Calculations on Cd4SbAsI2 (No. 82) with r2SCAN (remark: doubtful) yield a hole effective mass m_h* harmonically averaged over directions of 0.665 m₀.